Relaxed structures from a DFT study of the aqueous cleavage of the Sn-O bond of Sn(OH)3-OZn(OH)(H2O)2 (a cluster model of an oxide of In, Ga, Zn or Sn, such as IGZO or ITO) by HF with H3O⁺; 3 further explicit waters, its parts already together

They can include metastable forms and fragments. Learned potentials proposed many of the starting structures.

An intermediate (1 F, 18 H, 11 O, 1 Sn and 1 Zn atoms, charge +1, singlet), relaxed in B3LYP-D4 in a continuum of water:
32
pbc="F F F"
O 1.396 2.338 0.94
Zn 0.91 -1.318 -0.2
O 2.552 0.037 0.035
O -0.701 3.091 -0.636
O -0.159 0.237 -1.042
Sn -1.866 1.149 -0.312
O 2.181 -2.932 0.456
O -2.688 -0.721 -0.219
O -3.411 2.233 0.425
F -2.458 1.492 -2.215
O -0.814 -2.563 -0.345
O 0.392 -1.019 1.844
O -0.958 1.196 1.551
O 1.574 -1.934 -2.165
H 0.607 1.949 1.4
H 3.216 -0.281 0.666
H 2.229 0.904 0.396
H 0.184 3.032 -0.193
H -0.533 3.309 -1.569
H 1.948 -3.273 1.335
H -3.365 -0.79 0.473
H 0.436 0.872 -1.466
H 2.538 -1.933 -2.278
H -1.599 -1.934 -0.293
H -0.887 -3.005 -1.205
H 1.236 -1.348 -2.863
H -0.177 -0.191 1.866
H -0.171 -1.734 2.178
H 1.835 2.917 1.583
H -1.54 1.551 2.241
H -4.082 2.378 -0.261
H 2.173 -3.708 -0.128

An intermediate (1 F, 18 H, 11 O, 1 Sn and 1 Zn atoms, charge +1, singlet), relaxed in B3LYP-D4 in a continuum of water:
32
pbc="F F F"
O -0.353 2.291 1.363
Zn 1.214 1.05 0.624
O 2.673 1.935 1.888
O 2.471 -0.261 -0.417
O -0.312 0.291 -0.858
Sn -1.054 -2.001 -0.933
O -0.95 -1.928 1.112
O -1.548 -3.946 -1.208
O 0.964 -2.334 -0.931
F -0.999 -1.544 -2.912
O 1.665 2.59 -0.783
O 0.79 -0.335 2.114
O -2.932 -1.176 -0.794
O -2.584 1.356 -0.027
H -1.241 2.021 1.032
H 3.403 2.38 1.426
H 3.095 1.336 2.525
H 3.24 -0.551 0.098
H 1.941 -1.096 -0.628
H -1.824 -1.754 1.495
H -2.506 -4.046 -1.326
H 0.017 0.518 -1.746
H -2.906 0.436 -0.257
H 0.938 3.215 -0.941
H 1.919 2.263 -1.661
H -1.134 0.844 -0.721
H 0.1 -0.994 1.757
H 1.564 -0.867 2.353
H -0.415 2.265 2.331
H -3.372 -1.174 -1.66
H 1.245 -2.758 -1.757
H -3.11 1.973 -0.557

The products' complex (1 F, 18 H, 11 O, 1 Sn and 1 Zn atoms, charge +1, singlet), relaxed in B3LYP-D4 in a continuum of water:
32
pbc="F F F"
O -0.369 3.441 1.519
Zn 0.694 1.799 0.605
O 2.191 2.112 2.134
O 1.891 0.35 -0.314
O -0.791 1.731 -0.87
Sn -1.159 -2.217 -0.883
O -0.275 -1.99 0.954
O -2.556 -3.467 -0.106
O 0.549 -1.41 -1.67
F -1.824 -2.597 -2.767
O 1.764 3.312 -0.512
O -0.249 0.439 1.887
O -2.195 -0.448 -0.751
O 0.046 -4.182 -1.164
H -1.329 3.412 1.378
H 3.066 2.356 1.789
H 2.344 1.335 2.695
H 2.44 -0.147 0.312
H 1.368 -0.341 -0.838
H -0.667 -2.589 1.609
H -3.122 -3.82 -0.811
H -0.426 1.801 -1.765
H 1.01 -4.063 -1.125
H 2.132 2.982 -1.348
H 1.226 4.082 -0.754
H -1.343 0.88 -0.86
H -1.167 0.682 2.082
H -0.283 -0.51 1.531
H -0.253 3.504 2.481
H -2.968 -0.434 -1.336
H 0.419 -1.138 -2.592
H -0.166 -4.868 -0.509

The reactants' complex (1 F, 18 H, 11 O, 1 Sn and 1 Zn atoms, charge +1, singlet), relaxed in B3LYP-D4 in a continuum of water:
32
pbc="F F F"
O -1.135 0.573 1.99
Zn 0.838 0.826 1.159
O 1.106 -1.302 1.344
O 0.513 -1.947 -1.993
O -0.065 0.701 -0.691
Sn -1.245 -0.741 -1.576
O -1.39 -1.511 0.321
O -3.047 0.512 -0.956
O -2.475 -2.1 -2.438
F 2.604 -1.45 -0.831
O 1.761 1.088 3.069
O 2.726 0.932 0.157
O -1.151 0.339 -3.284
O 0.607 2.963 1.205
H -1.137 0.34 2.931
H 1.728 -1.529 0.608
H 0.228 -1.638 1.038
H 1.32 1.73 3.649
H 0.69 -2.086 -2.938
H -2.021 -2.245 0.383
H -2.971 0.864 -0.052
H -2.643 -2.855 -1.854
H -3.21 1.282 -1.529
H -1.619 -0.117 -4.001
H 1.82 0.269 3.588
H 0.37 1.257 -1.354
H 3.487 0.995 0.755
H 2.81 0.047 -0.302
H -1.451 -0.236 1.508
H 1.421 -1.71 -1.528
H 1.442 3.458 1.173
H 0.089 3.292 0.452
